With RPBE//rev-vdW-DF2, we obtain for the reaction Ni(CH2CHCH2)2* → Ni(CH2CHCH2)(CH2CHCH)* + H* on Ni/Si-terminated NiSi(111) precovered with 5.2 CH3 per nm² (1.16 nm² cell) (remark: the surface itself rearranges; the layer rearranges into a higher form than its reference, and a lower one may exist) an E_a,app (from the gas-phase reactant) of 3.47 eV.
With r2SCAN+rVV10//rev-vdW-DF2, we obtain for the reaction SiI3N(C(CH3)(NCH3))(CH3)* → Me-amd* + SiI3* on Co/Si-terminated CoSi2(110) (Me-amd: N,N'-dimethylacetamidinate) (remark: the same calculation in rev-vdW-DF2 missed its lab check; the saddle is mainly another motion than the bond's breaking; further bonds break past the saddle) an E_a,app (from the gas-phase reactant) of -0.69 eV.
Calculations on the reaction HCOOH* → HCO* + OH* on Ir(111) precovered with 3.9 CO per nm² (1.03 nm² cell) with RPBE//rev-vdW-DF2 (remark: any barrier to entering the layer is left out) yield an E_a,app (from the gas-phase reactant) of 1.01 eV.
With r2SCAN+rVV10//rev-vdW-DF2, we obtain for the reaction Mo(N(CH3)2)4* → Mo(CH3NCH2)(N(CH3)2)3* + H* on Mo(110) precovered with 5.7 CH3 per nm² (lateral cell area: 1.75 nm²) (remark: the same calculation in rev-vdW-DF2 missed its lab check on clean surfaces' barriers; any barrier to entering the layer is left out) an E_a,app (from the gas-phase reactant) of -0.52 eV.
Calculations on the decomposition of NiCl2* to NiCl* + Cl* over Al/Ni-terminated NiAl(110) in the presence of coadsorbed CH3 (7.5 nm⁻²) (lateral cell area: 0.94 nm²) with r2SCAN+rVV10//rev-vdW-DF2 (remark: the same calculation in rev-vdW-DF2 missed its lab check on clean surfaces' barriers; the layer has a lower arrangement that the search missed; the saddle has no imaginary mode on a rigid slab; the layer rearranges into a higher form than its reference, and a lower one may exist; the barrier may be too low, as DFT didn't follow the whole path) yield an E_a,app (from the gas-phase reactant) of -1.49 eV and a transition-state energy relative to that on the clean surface, both referenced to the gas phase of 1.07 eV.
With rev-vdW-DF2, we obtain for the reaction H2O* → OH* + H* on Si-terminated IrSi(011) (axes b < a < c) precovered with 15.3 Si per nm² (lateral cell area: 1.57 nm²) (remark: this method missed its lab check on clean surfaces' barriers; the layer is metastable) an E_a,app (from the gas-phase reactant) of -0.24 eV and a transition-state energy relative to that on the clean surface, both referenced to the gas phase of 0.27 eV.
With RPBE//rev-vdW-DF2, we obtain for the reaction SiH3Cl* → SiH3* + Cl* on Si-terminated NiSi2(111) precovered with 15.6 Si per nm² (1.15 nm² cell) an E_a,app (from the gas-phase reactant) of 1.10 eV and a transition-state energy relative to that on the clean surface, both referenced to the gas phase of 0.19 eV.
Calculations on the reaction HCOOH* → COOH* + H* on Rh(211) precovered with 1.7 hfac per nm² (1.78 nm² cell, hfac: hexafluoroacetylacetonate) with r2SCAN+rVV10//rev-vdW-DF2 (remark: the same calculation in rev-vdW-DF2 missed its lab check on clean surfaces' barriers; the layer has a lower arrangement that the search missed; the search may have missed a lower arrangement of the layer; any barrier to entering the layer is left out; the saddle is mainly another motion than the bond's breaking; the slab's lower magnetic state isn't used) yield an E_a,app (from the gas-phase reactant) of -0.87 eV.
Calculations on the reaction N2H4* → 2 NH2* on Ru(0001) precovered with 2.9 tmm per nm² (1.02 nm² cell, tmm: trimethylenemethane) with RPBE//rev-vdW-DF2 (remark: any barrier to entering the layer is left out) yield an E_a,app (from the gas-phase reactant) of 1.20 eV.
Calculations on the reaction Mo(N(CH3)2)4* → Mo(CH3NCH2)(N(CH3)2)3* + H* on Si-terminated tetragonal MoSi2(112) precovered with 4.8 I per nm² (1.65 nm² cell) with rev-vdW-DF2 (remark: this method missed its lab check on clean surfaces' barriers; the layer rearranges into a higher form than its reference, and a lower one may exist; any barrier to entering the layer is left out) yield an E_a,app (from the gas-phase reactant) of -0.31 eV.
With r2SCAN+rVV10//rev-vdW-DF2, we obtain for Al(C2H5)3* ⟶ Al(C2H5)2* + C2H5* on Al/Ir-terminated IrAl(110) with an F areal density of 9.8 atoms per nm² (lateral cell area: 1.02 nm²) (remark: the same calculation in rev-vdW-DF2 missed its lab check on clean surfaces' barriers; the layer has a lower arrangement that the search missed; the saddle has no imaginary mode on a rigid slab; the surface itself rearranges; the search may have missed a lower arrangement of the layer; may include a further rebuilding of the surface; any barrier to entering the layer is left out) an E_a,app (from the gas-phase reactant) of -3.10 eV.
With r2SCAN+rVV10//rev-vdW-DF2, we obtain for the reaction SiHCl3* → SiCl3* + H* on Si-terminated TaSi2(10-12) precovered with 15.7 F per nm² (1.53 nm² cell) (remark: the same calculation in rev-vdW-DF2 missed its lab check on clean surfaces' barriers; the layer has a lower arrangement that the search missed; the surface itself rearranges; counts from the reactant's rearranged layer; the top may be too high, as its layer is in a higher form than the reactant's; the search may have missed a lower arrangement of the layer; may include a further rebuilding of the surface) an E_a,app (from the gas-phase reactant) of 1.83 eV.
With RPBE//rev-vdW-DF2, we obtain for SiH2Cl2(ads) → SiH2Cl(ads) + Cl(ads) on RhSi(011) (MnP structure, b < a < c), Si termination, Si precoverage 12.6 nm⁻² (lateral cell area: 1.58 nm²) (remark: the search may have missed a lower arrangement of the layer) an E_a,app (from the gas-phase reactant) of 0.99 eV.
Calculations on the reaction AlH3(N(CH3)3)* → AlH3* + N(CH3)3* on Al-terminated RuAl(100) precovered with 2.5 (EtCp) per nm² (1.61 nm² cell) with optB88-vdW//rev-vdW-DF2 (remark: the same calculation in rev-vdW-DF2 missed its lab check on clean surfaces' barriers; the barrier may be too high, as the path starts above the reactants' lowest state; the layer rearranges into a higher form than its reference, and a lower one may exist; the search may have missed a lower arrangement of the layer; any barrier to entering the layer is left out; only an estimate, as no saddle converged) yield an E_a,app (from the gas-phase reactant) of -0.90 eV.
Calculations on HCN* → CH* + N* on Si-terminated NbSi2(10-12) with 2.0 N nm⁻² preadsorbed (lateral cell area: 1.53 nm²) with rev-vdW-DF2 (remark: this method missed its lab check on clean surfaces' barriers; the surface itself rearranges; the search may have missed a lower arrangement of the layer; any barrier to entering the layer is left out) yield an E_a,app (from the gas-phase reactant) of -1.09 eV.
Calculations on the reaction Ti(N(CH3)2)2Cl2* → Ti(CH3NCH2)(N(CH3)2)Cl2* + H* on Al-terminated Al3Ti(110) precovered with 2.9 CH3CH(CH2)CH3 per nm² (lateral cell area: 1.4 nm²) with RPBE//rev-vdW-DF2 (remark: the layer rearranges into a higher form than its reference, and a lower one may exist; the search may have missed a lower arrangement of the layer) yield an E_a,app (from the gas-phase reactant) of 3.80 eV and a transition-state energy relative to that on the clean surface, both referenced to the gas phase of 2.26 eV.
With RPBE//rev-vdW-DF2, we obtain for WOF4(ads) → WOF3(ads) + F(ads) on WSi2(112) (tetragonal, Si termination, O precoverage 12.1 nm⁻²) (lateral cell area: 1.24 nm²) (remark: the barrier may be too high, as the path starts above the reactants' lowest state; the surface itself rearranges; the layer rearranges into a higher form than its reference, and a lower one may exist; may include a further rebuilding of the surface; DFT didn't follow the whole path; an earlier saddle may be higher) an E_a,app (from the gas-phase reactant) of 1.52 eV.
With RPBE//rev-vdW-DF2, we obtain for dissociation of adsorbed cyclo[CH2CH2CH2CH2CH2CH2CH2CH2] into adsorbed cyclo[CH2CH2CH2CH2CH2CH2CH2CH] and adsorbed H on the Al/Cu-terminated η2-CuAl(001) slab (axis convention b < c < a) an E_a,app (from the gas-phase reactant) of 1.89 eV.
Calculations on the reaction Cu(hfac)(cod)* → Cu(cod)* + hfac* on Al-terminated θ-CuAl2(001) precovered with 3.8 C2H5 per nm² (1.83 nm² cell, cod: 1,5-cyclooctadiene, hfac: hexafluoroacetylacetonate) with RPBE//rev-vdW-DF2 (remark: the layer rearranges into a higher form than its reference, and a lower one may exist) yield an E_a,app (from the gas-phase reactant) of 1.28 eV.
With rev-vdW-DF2, we obtain for the dissociation of adsorbed SiH2Cl2 into adsorbed SiH2Cl and Cl on the Si-terminated C54-TiSi2(111) surface precovered with 10.3 CH3/nm² (lateral cell area: 1.36 nm²) (remark: this method missed its lab check on clean surfaces' barriers; the layer has a lower arrangement that the search missed; the surface itself rearranges; the layer rearranges into a lower form than its reference; may include a further rebuilding of the surface; the barrier may be too low, as DFT didn't follow the whole path) an E_a,app (from the gas-phase reactant) of 1.93 eV.
With r2SCAN+rVV10//rev-vdW-DF2, we obtain for the reaction AlH3(N(CH3)3)* → AlH2(N(CH3)3)* + H* on Al-terminated Al3Ta(110) precovered with 3.6 N(CH3)2 per nm² (lateral cell area: 1.4 nm²) (remark: the same calculation in rev-vdW-DF2 missed its lab check on clean surfaces' barriers; the layer rearranges into a higher form than its reference, and a lower one may exist; any barrier to entering the layer is left out; only an estimate, as no saddle converged; the top lies below the separated reactants or products) an E_a,app (from the gas-phase reactant) of -0.82 eV.
Calculations on the reaction TiCl4* → TiCl3* + Cl* on Al-terminated γ-TiAl(110) precovered with 8.8 Cl per nm² (lateral cell area: 1.37 nm²) with r2SCAN+rVV10//rev-vdW-DF2 (remark: the same calculation in rev-vdW-DF2 missed its lab check on clean surfaces' barriers; the layer has a lower arrangement that the search missed; the surface itself rearranges; the energy of spin polarization is rev-vdW-DF2's; the layer rearranges into a higher form than its reference, and a lower one may exist; the search may have missed a lower arrangement of the layer; may include a further rebuilding of the surface; the layer is metastable; only an estimate, as no saddle converged; the slab's lower magnetic state isn't used) yield an E_a,app (from the gas-phase reactant) of 1.90 eV.
With optB88-vdW//rev-vdW-DF2, we obtain for the reaction RuCl4* → RuCl3* + Cl* on Ru/Si-terminated CsCl-type RuSi(110) with 16.5 Ru per nm² preadsorbed (lateral cell area: 0.97 nm²) (remark: the same calculation in rev-vdW-DF2 missed its lab check on clean surfaces' barriers; the program warned about an electronic state) an E_a,app (from the gas-phase reactant) of -6.92 eV and a transition-state energy relative to that on the clean surface, both referenced to the gas phase of -3.05 eV.
With r2SCAN+rVV10//rev-vdW-DF2, we obtain for the reaction PtF6* → PtF5* + F* on Si-terminated PtSi(011) (axes b < a < c) precovered with 5.1 F per nm² (lateral cell area: 1.58 nm²) (remark: the same calculation in rev-vdW-DF2 missed its lab check on clean surfaces' barriers; the barrier may be too high, as the path starts above the reactants' lowest state; the surface itself rearranges; the layer rearranges into a higher form than its reference, and a lower one may exist; a lower path, on which other bonds change too, may exist; any barrier to entering the layer is left out; further bonds break past the saddle) an E_a,app (from the gas-phase reactant) of -4.14 eV.